Simulation summary

With r2SCAN+rVV10, we obtain for the band of the Hf-O stretch of O bonded to Hf and Sn (one mode per cell) at the reacting site after the step Sn-O-H* + HfCl4 → Sn-O-HfCl3* + HCl (earlier: SnCl4 binds at O-H and loses Cl as HCl, then H2O replaces the grafted group's Cl with OH, releasing HCl (three times)) on (101)-oriented alpha-cristobalite SiO2 with 4.9 Q3 Si-OH surface sites per nm² (cell covering 1.6 square nanometres) (remark: the product may have lower forms; less sure, as it couples to atoms that were held) a share of the named motion in the band of 43 %.